DFT results

Ni2PtAl3 intermetallic (P4/mmm, #123) by r2SCAN -> shear modulus μ 59 GPa, elastic modulus (E) 160 GPa